{"formula": "Ga2O3 (amorphous)", "case": "O atom (bonded to 4 Ga; to 3 Ga without the defect; 3.72 Å from the defect) at interstitial H (charge -1; as a hydroxyl; nearest metals Ga at 2.4 Å, Ga at 2.6 Å, Ga at 3.0 Å, Ga at 3.4 Å and Ga at 3.4 Å)", "xc": "r²SCAN", "remark": "not checked against measurements; a learned potential made the glass; metals trap two of the electrons; includes a lasting rearrangement of the glass; without the cell's charged background, about 0.2 eV higher per unit of positive charge; with the core hole its sign may differ", "initial-state O 1s core-level shift (CLS) from the mean O binding energy in the defect-free film [eV]": 0.65, "O 1s BE shift (initial state only, same atom, defective minus pristine) [eV]": 0.18}